Calculations on the recoil ejection of AlF from the surface of rearranged form of amorphous Al2O3 with F, then modified (O replaced by 2 F: 1.8 per nm²) (outward-normal kick to AlF (1× Al-O, 3× Al-F surface bonds, Al at −1.46 Å relative to the highest atom), 1.11 nm² cell area, 0 K, one trajectory, 13.15 eV recoil, fragment comprising the kicked atoms and ligands that remained bound to them, less any that dissociated) with r2SCAN molecular dynamics (remark: a learned potential made the glass) yield a normal kinetic energy of the departing fragment at 100.76 fs of 1.45 eV and a normal kinetic energy of the departing fragment at 121.87 fs of 1.10 eV.